Simulation summary

* Ir₃La₈Te₄Se (R3̄m), neutral La-on-Ir antisite defect (LaIr), supercell of 32 atoms: r2SCAN+rVV10+SOC density of states within about 0.4 eV of the Fermi level 0.695 states/eV per atom